Simulation summary

1. CrB-type YGe (space group Cmcm), (110) surface, 15.8 Å film: rev-vdW-DF2 density of states within about 0.2 eV of the Fermi level 0.679 states/eV per atom
2. Sc₂Mn₂Ga₂C (scandium manganese gallium carbide) (space group C2/m): DFT (r2SCAN) density of states within about 0.2 eV of the Fermi level 0.475 states/eV per atom